Computed values

compound & space group & case & method & remark & result \\
\hline
InGaZnO$_4$ in the amorphous phase & - & Zn atom (bonded to 5 O; to 4 O without the defect; 2.61 Å from the defect) at an O vacancy holding two H (charge +2; as one H on metal and a hydroxyl; the missing O was bonded to 2 In, 1 Ga and 1 Zn; nearest metals Ga at 2.0 Å, In at 2.2 Å, Zn at 2.5 Å, In at 2.5 Å and Zn at 3.2 Å) & LAK on r2SCAN geometries & such values missed their lab check; a learned potential made the glass; the sign means little, as η is near 1 & ⁶⁷Zn quadrupole coupling constant (C_Q) 14.0 MHz \\
gaseous Pt(acac)2 & - & 10 Pa in 100 Pa of N2, acac: acetylacetonate & unimolecular rate theory on ωB97M(2)//PBE0-D3(BJ) & the same calculation in ωB97M-V missed its lab check on main-group rates & log10(k$_{max}$ / s⁻¹) for total one-step unimolecular decomposition at 100 °C, with k$_{max}$ an upper bound -21.8; log10(k$_{max}$ / s⁻¹) for total one-step unimolecular decomposition at 200 °C, with k$_{max}$ an upper bound -12.4; log10(k$_{max}$ / s⁻¹) for total one-step unimolecular decomposition at 300 °C, with k$_{max}$ an upper bound -6.3; log10(k$_{max}$ / s⁻¹) for total one-step unimolecular decomposition at 400 °C, with k$_{max}$ an upper bound -2.0; temperature at which the maximum estimate of the total one-step unimolecular dissociation rate reaches 0.01 s⁻¹ 400 °C \\
bare (110) face of molybdenum & - & MoOCl4 adsorbed on a full inhibitor layer of acetylacetone (enol) (bound by Hacac → C5H7O2* + ½ H2; 3.3 per nm²), less one molecule per cell,, 1.54 nm² periodic slab, gas held at 10 Pa & transition-state theory on optB88-vdW//r2SCAN+rVV10 & not checked against measurements; with estimated vibrations & base-10 logarithm of the equilibrium fractional coverage of the intact adsorbate at 400 °C, without reactions 0.0 \\
Σ49 (853)[-111] symmetric tilt grain boundary in fcc Rh & - & - & r2SCAN + Landauer transport & this method missed its lab check & specific resistance 0.469 fΩ m²; average probability of electron reflection 52.0 %; Landauer conductance per unit area 1.108 ×10¹⁵ S/m² \\
Σ57 (871)[-111] symmetric tilt grain boundary in bcc Ta & - & - & PBEsol + SOC + Landauer transport & the same calculation in r2SCAN missed its lab check & specific resistance 0.437 fΩ m²; average probability of electron reflection 43.4 %; Landauer conductance per unit area 0.9918 ×10¹⁵ S/m² \\
exchange reaction WOF$_4$(g) + BH$_3$(g) → WH(O)F$_3$(g) + BH$_2$F(g) & - & - & PW6B95-D3(BJ)//ωB97X-D3(BJ) & not checked against measurements & enthalpy of reaction at 298 K -20.3 kJ mol⁻¹ \\
Si(100)-(2×1), with one H on each dimer atom & - & reaction Si-H* + Mo(PhEt)2 → Si-Mo(PhEt)(PhEt·H)* (Mo(PhEt)2 = bis(ethylbenzene)molybdenum), 1.18 nm² cell & r2SCAN+rVV10 & - & H–C bond length of the newly formed bond in the product 1.19 Å; Mo–Si bond length of the newly formed bond in the product 2.64 Å \\
In(NMe2)3 adsorbed on α-cristobalite SiO2(101) with 4.9 single silanols per nm² & - & coverage 0.61 per nm², reacted: InC6H20N3 (with H2 from the surface, on O) & r2SCAN+rVV10 & - & shortest In_ads–O_surf bond distance 2.03 Å; shortest N_ads–H_surf bond distance 1.02 Å; shortest donor-H-to-acceptor distance in O-H···N hydrogen bonds from the surface 1.57 Å \\
Si0.5Ge0.5(100)-(2×1), with one H on each dimer atom, then modified (H replaced by F: 1.6 per nm²) & - & recoil ejection of F from the surface, PKA: outermost F with 1 F–Si bond to the surface, E$_{PKA}$ = 6.783 eV, direction: outward normal, cell: 1.22 nm², temperature: 0 K, one trajectory & r2SCAN molecular dynamics & - & ΔE$_{pot}$ at 6.78 fs 1.56 eV; ΔE$_{pot}$ at 14.9 fs 3.17 eV; ΔE$_{pot}$ at 23.9 fs 4.25 eV; ΔE$_{pot}$ at 35.9 fs 5.09 eV; ΔE$_{pot}$ at 49.4 fs 5.55 eV; ΔE$_{pot}$ at 65.9 fs 5.56 eV \\
Ca$_3$Ti$_2$O$_7$ in the Ruddlesden-Popper structure & - & (001) film at +2% biaxial strain, space group Cmc21, the ideal Ruddlesden-Popper cell's axes a ≤ b, single domain at 0 K and fixed strain & r2SCAN+rVV10 with PBEsol's Born charges and ε∞ & this method missed its lab check; the cell is polar, so this may be a frozen ferroelectric's response & effective out-of-plane k value over ±1 MV/cm 22.7; electric-field-induced polarisation normal to the film plane at 1 MV/cm 1.92 μC/cm2; stored energy density at an out-of-plane field of 1 MV/cm 0.96 J/cm³ \\
β-SiC & - & V$_{Si}$, μ$_{tot}$(q = 0) = 2 μB, μ$_{tot}$(q = -1) = 3 μB, q = 0 in a metastable atomic configuration & DD-r2SCAN + one-dimensional multiphonon theory with HSE06 coupling & may be a broken-symmetry spin state; other routes probably dominate; depends on where the coupling is taken; such values missed their lab check badly, and real capture can be far faster & electron capture cross-section σ$_n$ at 300 K via direct multiphonon emission, defect charge q = 0 before capture 1.5e-21 cm² \\
C$_2$H$_2$ adsorbate on the silicon-terminated (111) face of TiSi$_2$ in the C54 structure & - & - & detailed balance with unit sticking on optB88-vdW//rev-vdW-DF2 & the same calculation in rev-vdW-DF2 missed its lab check on binding energies & common logarithm of the desorption rate coefficient k$_{des}$ in s⁻¹ at 200 °C -8.0; common logarithm of the desorption rate coefficient k$_{des}$ in s⁻¹ at 300 °C -3.6; common logarithm of the desorption rate coefficient k$_{des}$ in s⁻¹ at 400 °C -0.5 \\
amorphous TiO2 & - & one H2O molecule, at one cell's bottleneck, in a ring of 5 Ti and 5 O atoms, centred 1.4 Å from the nearest atom of the undisturbed glass, closest contact H to O 1.41 Å & rev-vdW-DF2 on r2SCAN+rVV10 geometries & not checked against measurements; a learned potential made the glass; bonds of the glass change; for the intact gas, which may also react with the glass & activation energy for permeation, from the gas phase to the top of the easiest path through the glass 0.90 eV; diffusion barrier (highest point on the lowest-barrier path through the glass, relative to the lowest-energy site) 1.48 eV \\
reaction [HfF$_2$(H$_2$O)$_6$]²⁺(aq) + F⁻(aq) ⇌ [HfF$_3$(H$_2$O)$_5$]⁺(aq) + H$_2$O & - & - & LC-ωPBE-D3(BJ)/SMD//B3LYP-D4 with no outer waters & the same calculation in ωB97M-V/SMD missed its lab check; the method's mean absolute error on like measurements is 8.8 log units; a structure keeps a stray imaginary mode & log₁₀ K$_{bind}$ (25 °C) 22.5 \\
the reaction SiCl4* → SiCl3* + Cl* on Ni/Si-terminated NiSi(111) precovered with 2.6 Si per nm² & - & 1.16 nm² cell & rev-vdW-DF2 & - & length of the breaking Si-Cl bond in the transition state 2.19 Å; ν$_{imag}$ of the transition state (magnitude, slab frozen) 36 1/cm; net Bader charge on the adsorbate in the activated complex -0.39 e; ZPE(TS) − ZPE(reactant state) -0.03 eV \\
amorphous Si$_3$N$_4$ with surface densities of 4.3 NH$_2$ and 4.3 NH per nm² & - & reaction N-H* + Ru(tmm)(CO)3 → N-Ru(CO)3(tmm·H)* (Ru(tmm)(CO)3 = tricarbonyl(trimethylenemethane)ruthenium) at a full inhibitor layer of hexafluoroacetylacetone (enol) (bound by Hhfac + NH2* → C5HO2F6* + NH3; 1.7 per nm²), surface cell area 1.16 nm² & rev-vdW-DF2//r2SCAN+rVV10 & not checked against measurements; its edge-sharing tetrahedra may be unusually reactive; one patch of a glass that a learned potential made; the slab has a lower form & E(adsorbed products) − E(separated reactants) 1.28 eV \\
L12 ZrRh3 & Pm-3m & - & DFT (PBEsol) & not checked against measurements & total Fermi surface area, summed over both spins 43.2 Å⁻²; average carrier speed at the Fermi level 5.42 ×10⁵ m/s; density of states at the Fermi level 0.885 states/(eV atom) \\
alpha-Al$_3$Y & - & cell and coordinates from the r²SCAN meta-GGA & LAK + Boltzmann transport with a constant mean free path & the same calculation in r2SCAN missed its lab check; so anisotropic that a polycrystal's value can lie far from the mean & weak-field ordinary Hall coefficient at 295 K with the magnetic field along the a axis 2.59 ×10⁻¹⁰ m³/C; R$_H$ (ordinary, B → 0, B ∥ c, T = 295 K, negative if electron-like) 0.533 ×10⁻¹⁰ m³/C; ordinary ⟨R$_H$⟩ (295 K, B → 0, orientation average) 1.90 ×10⁻¹⁰ m³/C \\
dissociative ionization of gaseous Mn(CO)₄ by electron impact to give Mn(CO)₃ + CO⁺ + 2 e⁻ & - & - & ωB97M-V//ωB97X-D3(BJ) & not checked against measurements; the double hybrid and the other functionals disagree; a ground state's spin is unsure & 0 K thermochemical threshold energy 15.25 eV \\
amorphous In-Ga-Zn oxide (In:Ga:Zn = 2:3:1) & - & Ga atom (bonded to 5 O; 3.59 Å from the defect) at an O vacancy holding one H (charge -1; as H on metal; the missing O was bonded to 1 In and 2 Ga; nearest metals Ga at 1.6 Å, Ga at 2.2 Å, In at 2.5 Å, Ga at 2.7 Å and Ga at 3.5 Å) & LAK on r2SCAN geometries & such values missed their lab check; a learned potential made the glass; it may ionize in a larger cell; metals trap two of the electrons, and in HSE06 such forms are almost never as stable as charge +1 & gallium-71 quadrupolar coupling C_Q -21.1 MHz \\
phosphosilicate glass with one P to eight Si (modelled as Si32P4O74) & - & one Ne atom, at one cell's lowest site, centred 3.08 Å from the nearest atom of the undisturbed glass, closest contact Ne to O 3.09 Å, at rest & r2SCAN+rVV10 & the glass is a bond-switching model & harmonic wavenumber ν̃ of the highest-frequency guest mode in a rigid glass matrix 60 1/cm; harmonic vibrational frequency of the guest's 2nd highest mode with the glass atoms frozen 40 1/cm; guest harm. vib. freq. (3rd highest, glass fixed) 40 1/cm \\
In-N bond breaking by acid hydrolysis (H$_3$O⁺, aqueous) in the In(OH)F(H$_2$O)-NHIn(OH)$_2$(H$_2$O) cluster model of InN & - & 3 extra explicit H2O, [etchant] = 1 M, hydrolysis pathway & ωB97M-V/SMD//B3LYP-D4 & this method missed its lab check; the metal has fewer neighbors than in many solids, so may react far more easily than its film; the metal may hold too few waters; ωB97M-V's barriers on metals are below measured ones; forms with a further bridge, which can be much lower, were left out & electronic part (gas phase) of the Gibbs activation barrier at 25 °C 112.3 kJ mol⁻¹; ΔΔG‡_solv (continuum model, 25 °C) -32.7 kJ mol⁻¹; zero-point energy contribution to the Gibbs free energy of activation at 25 °C -5.3 kJ mol⁻¹; thermal enthalpy contribution to the Gibbs free energy of activation at 25 °C -2.0 kJ mol⁻¹; −TΔ‡S (25 °C) 3.5 kJ mol⁻¹ \\
Si-terminated bare CoSi$_2$(111) surface (outermost trilayer Si-Co-Si) & - & O atom (bonded to H, and to Si and Co of the surface) of intact adsorbed OH, areal coverage of 0.91 per square nanometer & r2SCAN on r2SCAN+rVV10 geometries & - & ground-state partial charge on O from Bader analysis -1.40 e; atoms-in-molecules (AIM) charge on O with the core vacancy present and its charge counted -0.92 e; change in adsorbate Bader electron population from the ground state to the core-hole state (overestimates electron transfer) 0.38 \\
an isolated pair of neutral Rb and Ba atoms & - & lowest electronic state found, relative to the separate atoms & scalar-relativistic MP2 & not checked against measurements & E$_{int}$ at R = 1 Å 274.1 eV; E$_{int}$ at R = 1.1 Å 192.4 eV; E$_{int}$ at R = 1.2 Å 137.1 eV; E$_{int}$ at R = 1.3 Å 98.20 eV; E$_{int}$ at R = 1.4 Å 71.04 eV; E$_{int}$ at R = 1.5 Å 51.81 eV \\